Computed values

At the ωB97X-D3(BJ) level, gaseous BMe(NMe2)2 (name: bis(dimethylamino)(methyl)borane) shows a B-C distance (center to ligand) of 1.596 Å, a B-N distance (center to ligand) of 1.432 Å, a smallest C-B-N angle of 119 degrees, a largest C-B-N angle of 121 degrees and a N-B-N angle of 120 degrees.